Computed values

r2SCAN meta-GGA gives monoclinic AgCuPd (C2/m, no. 12) a mean Bader atomic volume of palladium of 16.3 Å3, a mean Bader atomic volume of copper of 11.9 Å3 and a mean Bader atomic volume of silver of 15.6 Å3.
r2SCAN meta-GGA gives Zr3IrCu2Al3 (P-62m) a mean Bader atomic volume of zirconium of 14.9 Å3, a mean Bader atomic volume of iridium of 33.4 Å3, a mean Bader atomic volume of copper of 22.9 Å3 and a mean Bader atomic volume of aluminum of 9.3 Å3.
r2SCAN meta-GGA gives orthorhombic B2MgNi5 (Immm, no. 71) a mean Bader atomic volume of magnesium of 5.7 Å3, a mean Bader atomic volume of nickel of 12.1 Å3 and a mean Bader atomic volume of boron of 8.4 Å3.
r2SCAN+rVV10 gives Tl2CdSnBr6 (R3) a mean Bader atomic volume of thallium of 34.9 Å3, a mean Bader atomic volume of cadmium of 16.9 Å3, a mean Bader atomic volume of tin of 22.6 Å3 and a mean Bader atomic volume of bromine of 37.7 Å3.
r2SCAN+rVV10 predicts that Cs2SnP2 (Ibam) has a mean Bader atomic volume of cesium of 41.1 Å3, a mean Bader atomic volume of tin of 20.8 Å3 and a mean Bader atomic volume of phosphorus of 40.0 Å3.
r2SCAN meta-GGA predicts that hexagonal BRh has a mean Bader atomic volume of rhodium of 13.6 Å3 and a mean Bader atomic volume of boron of 6.6 Å3.
r2SCAN meta-GGA gives ScMg4Pd5 (P4/mmm) a mean Bader atomic volume of scandium of 10.3 Å3, a mean Bader atomic volume of magnesium of 5.6 Å3 and a mean Bader atomic volume of palladium of 25.8 Å3.
r2SCAN meta-GGA predicts that monoclinic AuGa8Zn2 (C2/m, no. 12) has a mean Bader atomic volume of gold of 22.3 Å3, a mean Bader atomic volume of zinc of 15.6 Å3 and a mean Bader atomic volume of gallium of 18.8 Å3.
r2SCAN+U+rVV10 gives tetragonal Br2CuO2Sr2 (I4/mmm, no. 139) a mean Bader atomic volume of strontium of 16.8 Å3, a mean Bader atomic volume of copper of 10.1 Å3, a mean Bader atomic volume of oxygen of 12.7 Å3 and a mean Bader atomic volume of bromine of 33.3 Å3.
r2SCAN meta-GGA predicts that triclinic C2Mn17Y2 (P1, no. 1) has a mean Bader atomic volume of yttrium of 15.4 Å3, a mean Bader atomic volume of manganese of 14.8 Å3 and a mean Bader atomic volume of carbon of 12.1 Å3.
r2SCAN meta-GGA gives tetragonal AuHfPt2 (P4/mmm, no. 123) a mean Bader atomic volume of hafnium of 11.8 Å3, a mean Bader atomic volume of platinum of 19.4 Å3 and a mean Bader atomic volume of gold of 17.7 Å3.
r2SCAN meta-GGA gives rhombohedral C5Ta4W (R-3m, no. 166) a mean Bader atomic volume of tantalum of 10.6 Å3, a mean Bader atomic volume of tungsten of 11.3 Å3 and a mean Bader atomic volume of carbon of 11.1 Å3.
r2SCAN meta-GGA predicts that orthorhombic Co3Ir (Pnma, no. 62) has a mean Bader atomic volume of cobalt of 10.4 Å3 and a mean Bader atomic volume of iridium of 16.1 Å3.
r2SCAN+rVV10 predicts that KLiUTe3 (Cmcm) has a mean Bader atomic volume of potassium of 22.7 Å3, a mean Bader atomic volume of lithium of 3.7 Å3, a mean Bader atomic volume of uranium of 22.9 Å3 and a mean Bader atomic volume of tellurium of 49.0 Å3.
r2SCAN meta-GGA predicts that monoclinic Ag3Al3Sr (P2_1/m, no. 11) has a mean Bader atomic volume of strontium of 20.3 Å3, a mean Bader atomic volume of silver of 25.9 Å3 and a mean Bader atomic volume of aluminum of 15.3 Å3.
r2SCAN meta-GGA gives hexagonal Ba2Ca12Ga7 (P-6, no. 174) a mean Bader atomic volume of barium of 34.8 Å3, a mean Bader atomic volume of calcium of 18.0 Å3 and a mean Bader atomic volume of gallium of 55.5 Å3.
r2SCAN meta-GGA predicts that hexagonal GaIn3Zr5 (P6_3/mcm, no. 193) has a mean Bader atomic volume of zirconium of 17.8 Å3, a mean Bader atomic volume of indium of 28.4 Å3 and a mean Bader atomic volume of gallium of 21.4 Å3.
r2SCAN meta-GGA gives orthorhombic Al2Ba8In (Immm, no. 71) a mean Bader atomic volume of barium of 37.1 Å3, a mean Bader atomic volume of indium of 63.6 Å3 and a mean Bader atomic volume of aluminum of 58.3 Å3.
r2SCAN meta-GGA gives VMn6Ge (P4/mmm) a mean Bader atomic volume of vanadium of 12.6 Å3, a mean Bader atomic volume of manganese of 13.9 Å3 and a mean Bader atomic volume of germanium of 19.3 Å3.
r2SCAN meta-GGA gives tetragonal AuNiPt2 (P4mm, no. 99) a mean Bader atomic volume of nickel of 10.1 Å3, a mean Bader atomic volume of platinum of 16.0 Å3 and a mean Bader atomic volume of gold of 16.7 Å3.
r2SCAN meta-GGA gives tetragonal Ba2O4PtRb (I4/mmm, no. 139) a mean Bader atomic volume of rubidium of 21.4 Å3, a mean Bader atomic volume of barium of 23.9 Å3, a mean Bader atomic volume of platinum of 19.9 Å3 and a mean Bader atomic volume of oxygen of 14.3 Å3.
r2SCAN+rVV10 gives monoclinic CeGeSe4Tl2 (P2/m, no. 10) a mean Bader atomic volume of thallium of 30.5 Å3, a mean Bader atomic volume of cerium of 19.7 Å3, a mean Bader atomic volume of germanium of 18.6 Å3 and a mean Bader atomic volume of selenium of 31.4 Å3.
r2SCAN meta-GGA predicts that MgIrTaO6 (P42nm) has a mean Bader atomic volume of magnesium of 4.6 Å3, a mean Bader atomic volume of iridium of 11.3 Å3, a mean Bader atomic volume of tantalum of 9.1 Å3 and a mean Bader atomic volume of oxygen of 12.5 Å3.
r2SCAN meta-GGA gives MgPd2Zn10 (Fmmm) a mean Bader atomic volume of magnesium of 7.2 Å3, a mean Bader atomic volume of palladium of 18.4 Å3 and a mean Bader atomic volume of zinc of 15.5 Å3.
r2SCAN meta-GGA gives Cu2Au2Ge (C2/m) a mean Bader atomic volume of copper of 11.9 Å3, a mean Bader atomic volume of gold of 18.8 Å3 and a mean Bader atomic volume of germanium of 14.2 Å3.
r2SCAN meta-GGA gives Nb3NiSi3 (C2/m) a mean Bader atomic volume of niobium of 14.5 Å3, a mean Bader atomic volume of nickel of 12.9 Å3 and a mean Bader atomic volume of silicon of 15.1 Å3.
r2SCAN+rVV10 gives Ag9O2F14 (P1) a mean Bader atomic volume of silver of 15.4 Å3, a mean Bader atomic volume of oxygen of 11.6 Å3 and a mean Bader atomic volume of fluorine of 12.9 Å3.
r2SCAN meta-GGA gives Cs2BeO2 (C2/m) a mean Bader atomic volume of cesium of 36.1 Å3, a mean Bader atomic volume of beryllium of 1.7 Å3 and a mean Bader atomic volume of oxygen of 20.4 Å3.
r2SCAN+rVV10 gives orthorhombic AuBaGdSe3 (Cmcm, no. 63) a mean Bader atomic volume of barium of 26.5 Å3, a mean Bader atomic volume of gadolinium of 17.1 Å3, a mean Bader atomic volume of gold of 23.6 Å3 and a mean Bader atomic volume of selenium of 31.0 Å3.
r2SCAN meta-GGA predicts that orthorhombic MnP3 (Pnma, no. 62) has a mean Bader atomic volume of manganese of 9.9 Å3 and a mean Bader atomic volume of phosphorus of 16.3 Å3.
r2SCAN+U predicts that mullite-type Bi2Fe4O9 has a mean Bader atomic volume of bismuth of 21.7 Å3, a mean Bader atomic volume of iron of 8.6 Å3 and a mean Bader atomic volume of oxygen of 14.2 Å3.
r2SCAN meta-GGA gives Sc4Rh2Pd3 (P-3m1) a mean Bader atomic volume of scandium of 10.4 Å3, a mean Bader atomic volume of rhodium of 22.9 Å3 and a mean Bader atomic volume of palladium of 21.5 Å3.